Task: estimate the r²SCAN result for Sb at the Bi position (SbBi) in cubic sodium bismuth selenide Na3BiSe4 [I-43m] (sublattice concentration 1/4).
Answer: lattice parameter a 7.521 angstrom, average distance from the dopant site to its 4 nearest neighbors 2.495 angstrom and lattice volume change on a per-atom basis -0.291 %

Q: What does r²SCAN+D3(BJ) give for Ge5SiAsP5 [Cm]?
A: The CBM effective mass is 0.41 mₑ.

Q: What does spline MEAM (force field) give for a (110) slab of Mo (13.4 Å slab)?
A: The specific surface energy is 2.62 J/m2.
Measurements on Mo (bcc, Im-3m) find a mean surface energy of 2.2 J/m².

Q: What does LDA give for a 2D slab of rhombohedral NbSTe [R3m] (1 monolayer) (remark: doubtful)?
A: The workfunction is 5.14 eV.

Q: What does LDA+U give for a (11-20) slab of trigonal MnOTeZn [P3m1] (7.8 Å slab)?
A: The electron affinity (EA) is 4.01 eV.

Task: estimate the GGA-PBEsol result for a (100) slab of orthorhombic Al3As2Sb [Imm2] (8.3 Å slab).
Answer: electron affinity (EA) 4.25 eV

Task: estimate the HSE result for orthorhombic mercury tin sulfide Hg3SnS4 [Cmmm].
Answer: calculated band-gap energy 0.00 eV

Task: estimate the GGA-PBE result for orthorhombic Pb3S2Se [Imm2].
Answer: average volume per atom 28.2 A^3/atom

Task: estimate the MACE-MPA-0 (machine-learned potential) result for a neutral C self-interstitial (C_{i}) in rhombohedral hafnium niobium carbide HfNb3C4 [R-3m] (vs. pure elements, 32 atoms/cell).
Answer: E_form 4.48 eV

Task: estimate the GGA-PBEsol result for tetragonal gold chloride AuCl [I4_1/amd].
Answer: ε(0) 6.0

Q: What does GGA-PBE give for a (010) slab of monoclinic Ge2SnTe3 [Cm] (8.5 Å slab)?
A: The ionization energy is 4.47 eV.

Q: What does HSE give for P at the O position (PO) (site 2 of 2) in monoclinic sodium lithium rhodium oxide Na2LiRh3O6 [C2/m] (sublattice concentration 1/18)?
A: The calculated largest E_g near the Fermi energy is 1.496 eV, the calculated energy of the lowest unoccupied state relative to the highest occupied state is 1.039 eV, the cell spin magnetic moment is 1 Bohr magnetons and the maximum local spin moment is 0.153 Bohr magnetons.

Q: What does GGA-PBE give for Ti at the Hf position (TiHf) in t-HfO2 (sublattice concentration 1/8)?
A: The calculated largest E_g near the Fermi energy is 3.516 eV and the calculated energy of the lowest unoccupied state relative to the highest occupied state is 3.516 eV.
In the lab, undoped HfO2 (amorphous) shows a band gap of 5.7 eV (electron energy loss spectroscopy).

Q: What does BLYP give for a neutral Ti vacancy in MgTiO3 [C2/m] (30-atom cell)?
A: The cell spin magnetic moment is 4 Bohr magnetons and the maximum local spin moment is 1.168 Bohr magnetons.

Task: estimate the GGA-PBEsol result for the (0001) surface of Sc2O3 [R-3c] (9.4 Å film).
Answer: ionization energy 8.09 eV

Task: estimate the GGA-PBE result for rhombohedral hafnium niobium carbide Hf3NbC4 [R-3m].
Answer: density of states within about 0.4 eV of the Fermi energy 0.233 states/eV per atom

Task: estimate the PBEsol+D3(BJ) result for Sn at the Ga position (SnGa) (site 2 of 3) in monoclinic indium gallium nitride InGaN2 [Cm] (sublattice concentration 1/9) (remark: doubtful: it includes the strain energy of another functional's geometry).
Answer: substitution energy E_sub 1.70 eV

Q: What does GGA-PBE give for Ga at the Si position (GaSi) (site 1 of 4) in monoclinic C3Si2Sn [Cm] (sublattice concentration 1/8)?
A: The substitution energy E_sub is 1.85 eV.

Task: estimate the MACE-MPA-0 (machine-learned potential) result for Sn at the P position (SnP) in hexagonal Li3P [P6_3/mmc] (+2% biaxial strain in the (0001) plane, 1/18 doping).
Answer: substitution energy E_sub 1.97 eV

Q: What does GGA-PBE give for a (11-20) slab of rhombohedral BaBrPYb [R3m] (6.7 Å slab) (remark: 4f levels left out)?
A: The electron affinity (EA) is 2.44 eV.

Task: estimate the PBE+D3 result for a (10-10) slab of hexagonal Mg-Au-Al compound MgAu2Al [P6_3/mmc] (11.5 Å slab) (remark: doubtful: it includes the strain energy of another functional's geometry).
Answer: specific surface energy 1.77 J/m2

Q: What does r²SCAN give for monoclinic titanium tantalum silicide TiTaSi4 [P2_1/m]?
A: The ρ is 6.503 g/cc, the mean distance to the closest neighbouring atom is 2.498 angstrom, the lattice parameter a is 7.080 angstrom, the b is 3.574 angstrom, the length of lattice vector c is 7.109 angstrom and the lattice parameter β (conventional cell) is 104.4 degrees.

Q: What does GFN1-xTB (tight binding) give for monoclinic titanium sulfide TiS3 [P2_1/m] (remark: doubtful)?
A: The calculated band-gap energy is 0.57 eV.
Experimentally, TiS3 (P21/m) has a band gap of 1.3 eV.

Q: What does GGA-PBEsol give for monoclinic AlAsInP [Pm]?
A: The average volume per atom is 24.1 A^3/atom.

Task: estimate the vdW-DF result for rhombohedral Ga2PSb [R3m].
Answer: density of states within about 0.2 eV of the Fermi energy 0.041 states/eV per atom

Task: estimate the r²SCAN result for rhombohedral As2Ga5Sb3 [R3m].
Answer: lattice parameter a 4.214 angstrom and length of lattice vector c 51.61 angstrom

Task: estimate the GGA-PBEsol result for a 2D slab of SSeSn.
Answer: lattice parameter a 3.720 angstrom, mean distance to the closest neighbouring atom 2.623 angstrom, height difference Δz between the highest and lowest atoms 3.061 angstrom and Se–neighbour distance averaged over the 3 closest atoms 2.682 angstrom

Q: What does GGA-PBEsol give for a (10-10) slab of rhombohedral Pd-Ni compound PdNi [R-3m] (6.1 Å slab)?
A: The density of states within about 0.2 eV of the Fermi energy is 1.621 states/eV per atom, the degree of spin polarisation around E_F is -72.36 % and the maximum local spin moment is 0.860 Bohr magnetons.

Q: What does LDA give for a (100) slab of orthorhombic Co-Cu-Al compound CoCuAl2 [Pmn2_1] (6.2 Å slab)?
A: The density of states within about 0.2 eV of the Fermi energy is 0.698 states/eV per atom.

Task: estimate the rev-vdW-DF2 result for HfWMo2SeTe7 [Pm].
Answer: calculated band-gap energy 0.00 eV

Task: estimate the GGA-PBE result for I substituting for Se (next to 2 Ti and 1 Zr) in a sheet of ZrTiSe2Te2 (8.33% I) (remark: doubtful).
Answer: density of states within about 0.4 eV of the Fermi energy 0.377 states/eV per atom

Q: What does LDA give for wurtzite AlAs [P63mc]?
A: The calculated largest E_g near the Fermi energy is 1.602 eV and the calculated energy of the lowest unoccupied state relative to the highest occupied state is 1.602 eV.
When AlAs (zincblende, F-43m) is measured, the band gap is 2.15 eV (298 K).